Calculated properties

[r²SCAN+rVV10] F(ads) on bare Mo(110), atomic adsorption, coverage 0.89 per nm²: sum of the net atomic Bader charges over the adsorbate = -0.75 e, adsorption-induced work function change = 0.00 eV, adsorbate magnetic moment, Hirshfeld spin analysis, magnitude = 0.00 μB
[r²SCAN+rVV10] tricarbonyl(2,3-dimethylbutadiene)ruthenium adsorbed on Ru(0001), with a quarter layer of O in hcp hollows (2×2), coverage 0.99 per nm², intact (remark: at best metastable, as a reacted form is lower in r2SCAN+rVV10): sum of the net atomic Bader charges over the adsorbate = -1.21 e, adsorption-induced work function change = -1.10 eV